Computed values

calcium oxide (CaO) / DFT (PBE) / polycrystalline shear modulus in the Voigt-Reuss-Hill approximation: 78.47 GPa / Young's modulus (Voigt–Reuss–Hill average): 190.1 GPa / stiffness matrix element C11: 213.9 GPa / stiffness matrix element C12: 57.72 GPa / stiffness matrix element C44: 78.73 GPa; vs measured: shear modulus 81.2 GPa (lime, 298 K), Young's modulus 181 GPa (polycrystal, 273 K), C11 221.89 GPa (rock salt, 298 K, sound velocities), C12 62.4 GPa (B1, single crystal, 295 K), C44 80.6 GPa (cubic)
Ga1 N2 Y1 (space group R3m, rhombohedral) / DFT (PBE) / polycrystalline shear modulus in the Voigt-Reuss-Hill approximation: 29.42 GPa / Young's modulus (Voigt–Reuss–Hill average): 81.48 GPa / stiffness matrix element C11: 176.1 GPa / stiffness matrix element C12: 77.64 GPa / stiffness matrix element C13: 78.79 GPa
Al1 Mo1 Ni2 (space group Fm-3m, cubic) / PET-OMat-S (machine-learned potential) / polycrystalline shear modulus in the Voigt-Reuss-Hill approximation: 28.79 GPa / Young's modulus (Voigt–Reuss–Hill average): 82.25 GPa / stiffness matrix element C11: 194.3 GPa / stiffness matrix element C12: 190.0 GPa / stiffness matrix element C44: 85.93 GPa / ν (Hill average): 0.428
In2Au2O3S3 (space group C2) / SevenNet-0 (machine-learned potential) / polycrystalline shear modulus in the Voigt-Reuss-Hill approximation: 10.72 GPa / Young's modulus (Voigt–Reuss–Hill average): 28.77 GPa